Simulation summary

DFT (r2SCAN) run on trigonal AcMnIO6 (No. 149) finished: iodine 5p occupation number per atom = 1.4, occupied I 5p band center relative to the valence band maximum = -8.07 eV, oxygen 2p occupation number per atom = 4.8, occupied O 2p band center relative to the valence band maximum = -4.35 eV
DFT (r2SCAN) run on tetragonal yttrium cobalt germanide YCo2Ge2 (No. 129) finished: mean Bader charge on yttrium atoms = 1.74 e, mean Bader charge on cobalt atoms = -0.41 e, mean Bader charge on germanium atoms = -0.46 e
DFT (r2SCAN) run on K2NaTlO3 (P21/c) finished: bulk modulus B0 = 39 GPa
r2SCAN+rVV10 run on monoclinic rubidium copper tungsten sulfide RbCuWS4 (No. 11) finished: electron effective mass mn* (density of states) = 2.1 m_e, conduction-band effective DOS at 300 K = 7.5e+19 per cm³, energy difference between the first and second conduction bands = 0.14 eV, effective hole mass = 1.5 m_e, valence-band density-of-states effective mass = 1.7 m_e, Nv at 300 K = 5.5e+19 per cm³
hybrid DFT (HSE06) run on Nb2WSe6 (C2/m) finished: computed SOC-corrected band gap = 0.00 eV
DFT (r2SCAN) run on tetragonal Y4Al intermetallic (No. 87) finished: formation energy per atom = -0.17 eV per atom
DFT (r2SCAN) run on orthorhombic SrPtSn4 intermetallic (No. 63) finished: spectral width of the hyperbolic regime = 0.00 eV, mean imaginary dielectric constant ε₂ due to interband transitions at wavelengths of 800 to 2500 nm = 49
hybrid DFT (HSE06) run on monoclinic rubidium erbium scandium selenide Rb3ErSc2Se6 (No. 12) (remark: 4f levels left out) finished: computed energy gap = 2.42 eV
r2SCAN+rVV10 run on rhombohedral rubidium dysprosium uranium sulfide Rb3Dy3US8 (No. 166) finished: sulfur 3p occupation number per atom = 4.8, occupied S 3p band center relative to the valence band maximum = -2.82 eV
DFT (r2SCAN) run on tetragonal Zr4Rh3Ir intermetallic (No. 139) finished: CIE L* = 70, a* (CIELAB colour) = 10, CIELAB b* (+ yellow, − blue) = 6, C* value in CIELAB color space = 11
DFT (r2SCAN) run on tetragonal titanium niobium tin antimonide TiNbSn2Sb2 (No. 99) finished: ratio of absorption cross-section to particle volume for a small sphere suspended in water at wavelengths of 400 to 700 nm = 6.9 μm²/μm³, ratio of absorption cross-section to particle volume for a small sphere suspended in water at wavelengths of 700 to 1350 nm = 3.2 μm²/μm³
DFT (r2SCAN) run on orthorhombic Y3BC3 (No. 63) finished: plasma energy = 1.53 eV, r.m.s. Fermi speed = 3.83 ×10⁵ m/s, λ × ρ0 = 83.2 ×10⁻¹⁶ Ω m², ωp,min = 1.49 eV, Drude plasma energy (maximum over directions) = 1.57 eV, ρ × λ (best axis) = 82.3 ×10⁻¹⁶ Ω m²